Task: estimate the DFT (r2SCAN) result for neutral antisite Si on the Al sublattice in YAlSi [P31m, No. 157] (54-atom cell).
Answer: mean outward NN displacement Δr around the defect 0.099 Å and maximum host-atom displacement Δr_max 0.158 Å